{"compound": "low-density amorphous InGaZnO4 (5.24 g/cm³)", "system": "Zn atom (bonded to 4 O at 1.92 to 2.12 Å), defect-free, quenched sample 8", "method": "LAK on r²SCAN geometries", "remark": "such values missed their lab check; a learned potential made the glass", "C_Q (e²qQ/h) of ⁶⁷Zn [MHz]": 37.3}
{"compound": "Mo", "space_group": "Im-3m", "system": "Hf migration by the vacancy mechanism, on Mo's site, paired with a vacancy of Mo", "method": "RPBE on r²SCAN geometries", "remark": "not checked against measurements", "migration barrier in all three dimensions [eV]": 1.27, "highest transition-state energy among the impurity hops, referenced to the ground-state impurity–vacancy complex [eV]": 0.85, "solute–vacancy binding energy (positive = attractive) [eV]": 0.10}
{"compound": "wurtzite AlN containing 16.7 at.% lanthanum relative to total cations", "system": "stress-free, one quasi-random Al40La8N48 cell, lowest unconstrained path found for polarization reversal in 48 formula units", "method": "r²SCAN+rVV10", "remark": "not checked against measurements", "polarization reversal barrier [meV per formula unit]": 44.1}
{"compound": "gas-phase dissociative ionization e⁻ + Si(nPr)Cl2 → SiCl2 + nPr⁺ (rearranged) + 2 e⁻", "method": "PBE0-D3(BJ)//ωB97X-D3(BJ)", "remark": "not checked against measurements", "thermochemical onset at 0 K [eV]": 9.23}
{"compound": "a free-standing (110) film of 6 cation layers cut from tetragonal (P42/nmc) HfO2", "system": "indexed on a 3.6 × 3.6 × 5.2 Å cell, with 2 × (O added as a peroxide) on each face per 26 Å² cell", "method": "one-shot HSE06 on r²SCAN+rVV10 orbitals and geometries", "remark": "this method missed its lab check; the k-mesh can miss a band edge", "ionization energy from the bulk VBM averaged over both surfaces [eV]": 9.20}
{"compound": "gas-phase oxidative addition Ir(C2H4)Cp + NH3 → IrH(C2H4)(NH2)Cp", "method": "ωB97M-V//ωB97X-D3(BJ)", "remark": "this method missed its lab check on activation energies", "ΔH‡(298 K) relative to separated reactants on the singlet surface [kJ/mol]": -6.6}
{"compound": "Al(Me-amd)(CH3) adsorbed on Ru(10-15)", "system": "Me-amd: N,N'-dimethylacetamidinate", "method": "optB88-vdW//rev-vdW-DF2", "remark": "the same calculation in rev-vdW-DF2 missed its lab check; some starts fell apart, so it may be short-lived", "E_form using solid Al and CH4, NH3 and H2 gases as references [eV]": 0.44}
{"compound": "BF3* → BF2* + F* on Ir(211)", "method": "harmonic transition-state theory on RPBE//rev-vdW-DF2", "log10(k_rev/s⁻¹) at 300 °C, per site at unit coverages": 9.8, "log10 of the reaction probability per gas-surface collision at 300 °C": -8.5}
{"compound": "a-SiO2 functionalized with OH at 4.1 groups/nm²", "system": "intact adsorbed MeOH, coverage 0.69 per nm²", "method": "r²SCAN on r²SCAN+rVV10 geometries", "remark": "one small patch, and a learned potential made the glass; the surface is metastable, as it has a lower form", "adsorbate-induced vacuum level shift relative to the adsorbate-free surface [eV]": -0.05}
{"compound": "bond cleavage in CH2N* yielding HCN* and H* on the Mo/N-terminated (001) facet of β-phase Mo2N", "method": "RPBE//rev-vdW-DF2", "forward activation barrier from the adsorbed reactant [eV]": 0.53}
{"compound": "gas-phase bond cleavage in CCl3Br⁻ yielding CCl2Br + Cl⁻", "method": "ωB97M-V//ωB97X-D3(BJ)", "remark": "not checked against measurements", "0 K dissociation energy [eV]": 0.75}
{"compound": "β-Si3N4", "space_group": "P63/m, hexagonal", "system": "P_Si, charge 0, spin 1/2, about C1 symmetry, nucleus: Si with 4 N at 1.72 to 1.74 Å, 3.15 Å from the atom with the most spin", "method": "r²SCAN on HSE06 geometries", "remark": "this charge is never the stable one; the isotropic part lacks core polarization", "isotropic part of the ²⁹Si hyperfine tensor [MHz]": -138, "²⁹Si anisotropic hyperfine parameter b (with A∥ = a + 2b) [MHz]": -8.25}
{"compound": "gas-phase reaction SiCl3(CH2CH2CH3) + SiH(NH2)3 → SiHCl2(CH2CH2CH3) + SiCl(NH2)3", "system": "second reactant: a molecular model of a hydride on nitride; surface modeled: silicon nitride", "method": "transition-state theory with Eckart tunneling on r²SCAN-D4//ωB97X-D3(BJ)", "remark": "not checked against measurements", "base-10 logarithm of the limiting high-pressure rate constant k_∞ in cm³ molecule⁻¹ s⁻¹ at 100 °C": -32.5, "base-10 logarithm of the limiting high-pressure rate constant k_∞ in cm³ molecule⁻¹ s⁻¹ at 200 °C": -29.0, "base-10 logarithm of the limiting high-pressure rate constant k_∞ in cm³ molecule⁻¹ s⁻¹ at 300 °C": -26.7, "base-10 logarithm of the limiting high-pressure rate constant k_∞ in cm³ molecule⁻¹ s⁻¹ at 400 °C": -25.1}
{"compound": "short-circuited thin-film capacitor of (001)-oriented P4mm BaTiO3 contacted by the RuO2 planes of two SrRuO3(001) electrodes", "system": "21 cation planes thick, ending in BaO, cubic perovskite SrRuO3 strained to fit the film, abrupt single-domain model, at the interface that the polarization points away from", "method": "r²SCAN+rVV10", "remark": "not checked against measurements", "interfacial Ba–Ru contact density (Ba in the film, Ru in the electrode) [per nm²]": 25.4, "length of the shortest contact between barium in the film and ruthenium in the electrode [Å]": 3.45, "mean contact distance d(Ba_film–Ru_electrode) [Å]": 3.45, "interfacial Ba–Sr contact density (Ba in the film, Sr in the electrode) [per nm²]": 6.4, "length of the shortest contact between barium in the film and strontium in the electrode [Å]": 3.97, "mean contact distance d(Ba_film–Sr_electrode) [Å]": 3.97}
{"compound": "Al2MgO4 spinel", "system": "Cr_i", "method": "r²SCAN with HSE06 band edges", "remark": "a lower state may be missing; less sure for a partly filled d or f shell; an unsure finite-size correction; the carriers may be the host's own; a charge may not be stable; the host's gap may be too narrow", "transition level (+4/+3) above E_v [eV]": 0.48, "transition level (+4/+3) below E_c [eV]": 6.70}
{"compound": "TiN", "space_group": "Fm-3m", "system": "free-standing 0.49 nm diameter [110] nanowire, 6 atoms per repeat, as Ti3N3", "method": "RPBE on rescaled r²SCAN geometries", "remark": "this method missed its lab check on elements' work functions", "electron work function [eV]": 3.49}